First-principles data

compound  symmetry  system  functional  remark  surface energy γ [J/m2]
YNiZn3  P21/m  (010) surface, 4.0 Å film  r2SCAN meta-GGA  -  1.3
TiTaFeCo  F4̄3m, no. 216  (110) facet, film 4.2 angstroms in thickness  r²SCAN+rVV10  doubtful  2.7
V₄MoMn₅  P4/mmm, no. 123  (110) facet, film 4.0 angstroms in thickness  r2SCAN meta-GGA  -  3.2
ZrCuGa  Pnma, no. 62  (100) facet, film 9.7 angstroms in thickness  DFT-LDA  doubtful: it includes the strain energy of another functional's geometry  2.3
NaAuI₃  C2/m, no. 12  (100) facet, film 11.0 angstroms in thickness  r2SCAN meta-GGA  -  0.1
PbCdSnTe3  Imm2  (010) surface, 9.4 Å film  BEEF-vdW  doubtful: it includes the strain energy of another functional's geometry  0.3
In₂Al₂AsSb₃  P1, no. 1  (010) facet, film 11.0 angstroms in thickness  HSE12s  doubtful: it includes the strain energy of another functional's geometry  0.5
CaBe2Ge2-type SrPd₂Sb₂  -  (100) facet, film 6.9 angstroms in thickness  HSEsol  doubtful: it includes the strain energy of another functional's geometry  0.9
InGaAl3P5  Imm2  (100) surface, 3.9 Å film  HSE06 hybrid DFT  -  0.7
HfAg₃  P4/nmm, no. 129  (100) facet, film 6.4 angstroms in thickness  DFT (PBEsol)  -  1.5
V₈Pt  I4/mmm, no. 139  (101) facet, film 8.6 angstroms in thickness  r2SCAN meta-GGA  -  2.9
SrMg₂O₃  Immm, no. 71  (100) facet, film 8.3 angstroms in thickness  r2SCAN meta-GGA  -  1.6
Zr2GaC  R3m  (11-20) surface, 8.2 Å film  PET-OMat-S (machine-learned potential)  -  1.7
Ru3Rh  Imm2  (100) surface, 5.4 Å film  r2SCAN meta-GGA  -  3.3
V₄CrMn  P4/mmm, no. 123  (110) facet, film 6.1 angstroms in thickness  r2SCAN meta-GGA  -  3.2
ScRhCu2  I4/mmm  (100) surface, 5.5 Å film  DFT (PBEsol)  -  2.1